Simulation summary

ScCu2InO4 (P-3m1) / MACE-MPA-0 (machine-learned potential) / polycrystalline shear modulus in the Voigt-Reuss-Hill approximation 36.15 GPa / aggregate Young's modulus Y (VRH) 98.79 GPa / second-order elastic constant C11 175.5 GPa / second-order elastic constant C12 71.14 GPa / second-order elastic constant C13 86.01 GPa / second-order elastic constant C33 316.1 GPa